r²SCAN+rVV10 with HSE06 band edges gives C2/m HgCdO2 (010) with a R-3 magnesium titanate (10-14) overlayer a VBO (MgTiO3 − HgCdO2) of -1.07 eV and a CBO (MgTiO3 − HgCdO2) of 2.35 eV. r²SCAN+rVV10 with HSE06 band edges predicts that R-3m gallium germanium telluride (0001) with a Pm-3m strontium titanate (110) overlayer has a VBO (SrTiO3 − GaGeTe) of -2.31 eV and a CBO (SrTiO3 − GaGeTe) of 0.22 eV. r²SCAN+rVV10 with HSE06 band edges predicts that F-43m DyNiSb (100) with a Fm-3m calcium selenide (100) overlayer (remark: 4f levels left out) has a VBO (CaSe − DyNiSb) of -2.04 eV and a CBO (CaSe − DyNiSb) of 0.38 eV. r²SCAN+rVV10 with dielectric-dependent hybrid r²SCAN band edges predicts that P-4m2 AlInAs2 (100) [zincblende (110)] with a F-43m beryllium telluride (110) overlayer, lattice match 2 (remark: not checked against measurements) has a VBO (BeTe − AlInAs2) of -0.32 eV and a CBO (BeTe − AlInAs2) of 0.82 eV. r²SCAN+rVV10 with HSE06 band edges gives I-42d silver aluminum sulfide (101) with a Fdd2 Ba3P4 (110) overlayer a VBO (Ba3P4 − AgAlS2) of 1.90 eV and a CBO (Ba3P4 − AgAlS2) of -0.22 eV. r²SCAN+rVV10 with HSE06 band edges gives R-3m Ba2PCl (0001) with a P6_3/mmc indium monoselenide (0001) overlayer a VBO (InSe − Ba2PCl) of -1.03 eV and a CBO (InSe − Ba2PCl) of -1.72 eV. r²SCAN+rVV10 with HSE06 band edges predicts that P-3m1 zirconium disulfide (0001) with a P6_3cm yttrium indium oxide (11-20) overlayer has a VBO (YInO3 − ZrS2) of -0.25 eV and a CBO (YInO3 − ZrS2) of 1.65 eV. r²SCAN+rVV10 with HSE06 band edges gives R3m barium titanate (11-20) with a Pca2_1 hafnium oxide (110) overlayer a VBO (HfO2 − BaTiO3) of -0.76 eV and a CBO (HfO2 − BaTiO3) of 1.61 eV.